[r²SCAN+rVV10 on rev-vdW-DF2 geometries] bare Cu(100), ordered monolayer of the alcohol C10H5F17O (R-OH → RO* + ½ H2, R = 1H,1H,2H,2H-perfluorodecyl) (remark: not checked against measurements; a small difference, which magnifies errors): incremental reaction energy per added molecule (2.25 → 2.63 nm⁻², negative if exothermic) = -1.6 eV, incremental reaction energy per added molecule (2.63 → 3.16 nm⁻², negative if exothermic) = -1.2 eV
[BEEF-vdW on rev-vdW-DF2 geometries] rutile SnO2, clean (110) surface, ordered monolayer of the sulfonic acid C6H6O3S (R-SO3H → RSO3* + H*, R = phenyl, H* on a surface anion) (remark: not checked against measurements; sensitive to the slab's thickness; a small difference, which magnifies errors): incremental reaction energy per added molecule (2.33 → 3.11 nm⁻², negative if exothermic) = -1.5 eV